DFT results

Calculations on an I atom (in ISi; bonded to Si) of reacted SiI4 (split into ISi (on Ru) and 3 × I (on Ru)) on bare RuAl (110) substrate (areal coverage of 1.00 per square nanometer) with r²SCAN on r²SCAN+rVV10 geometries (remark: other products may be lower) yield a Bader atomic charge q(I) in the electronic ground state of -0.52 e.
With r²SCAN on r²SCAN+rVV10 geometries, we obtain for an I atom (bonded to Si of the surface) of intact adsorbed SiH2I2 on bare Pnma-NiSi(010) (shortest cell edge along b) (areal coverage of 0.89 per square nanometer) (remark: the thin slab distorts; the surface is metastable, as it has a lower form; partly dissociated, with a bond stretched by over 18%; at best metastable, as a reacted form is lower) a Bader atomic charge q(I) in the electronic ground state of -0.45 e, an I Bader charge (core-hole state, incl. hole charge) of 0.01 e and a ΔN_Bader of the adsorbate (core-hole state minus ground state, overestimates charge transfer) of 0.63.
Calculations on an I atom (bonded to Hf, and to Ir of the surface; one of 3 alike) of intact adsorbed HfI4 on pristine iridium (111) substrate (areal coverage of 0.98 per square nanometer) with r²SCAN on r²SCAN+rVV10 geometries (remark: partly dissociated, with a bond stretched by over 18%; at best metastable, as a reacted form is lower) yield a Bader atomic charge q(I) in the electronic ground state of -0.37 e, an I Bader charge (core-hole state, incl. hole charge) of 0.03 e, a ΔN_Bader of the adsorbate (core-hole state minus ground state, overestimates charge transfer) of 0.76 and a spread of the I 3d5/2 initial-state shifts across like atoms (highest minus lowest) of 0.18 eV.
Calculations on an I atom (bonded to Hf, and to 2 Ru of the surface; one of 2 alike) of intact adsorbed HfI4 on pristine ruthenium (0001) substrate (areal coverage of 0.99 per square nanometer) with r²SCAN on r²SCAN+rVV10 geometries (remark: partly dissociated, with a bond stretched by over 18%) yield a Bader atomic charge q(I) in the electronic ground state of -0.38 e, an I Bader charge (core-hole state, incl. hole charge) of -0.04 e and a ΔN_Bader of the adsorbate (core-hole state minus ground state, overestimates charge transfer) of 0.79.
Calculations on an I atom (in I3Ti; bonded to Ti, and to Si of the surface; one of 2 alike) of reacted TiI4 (split into I3Ti (on Si) and I (on Si)) on clean (100) surface of silicon with p(2×2) ordering of buckled dimers (areal coverage of 0.85 per square nanometer) with r²SCAN on r²SCAN+rVV10 geometries (remark: other products may be lower) yield a Bader atomic charge q(I) in the electronic ground state of -0.49 e, an I Bader charge (core-hole state, incl. hole charge) of 0.05 e and a ΔN_Bader of the adsorbate (core-hole state minus ground state, overestimates charge transfer) of 0.37.
With r²SCAN on r²SCAN+rVV10 geometries, we obtain for an I atom (bonded to Si, and to In of the surface) of intact adsorbed SiH2I2 on clean amorphous InGaZnO4 surface (areal coverage of 0.86 per square nanometer) (remark: one small patch, and a learned potential made the glass; at best metastable, as a reacted form is lower) a Bader atomic charge q(I) in the electronic ground state of -0.46 e, an I Bader charge (core-hole state, incl. hole charge) of 0.11 e and a ΔN_Bader of the adsorbate (core-hole state minus ground state, overestimates charge transfer) of 0.28.
With r²SCAN on r²SCAN+rVV10 geometries, we obtain for an I atom (bonded to Si; accepting 2 H bonds from O; one of 2 alike) of intact adsorbed SiH2I2 on hydroxylated α-Al2O3(0001), with 15.3 bridging OH per nm² (coverage 0.73 per nm²) a Bader atomic charge q(I) in the electronic ground state of -0.59 e, an I Bader charge (core-hole state, incl. hole charge) of 0.10 e, a ΔN_Bader of the adsorbate (core-hole state minus ground state, overestimates charge transfer) of 0.14 and a spread of the I 3d5/2 initial-state shifts across like atoms (highest minus lowest) of 0.33 eV.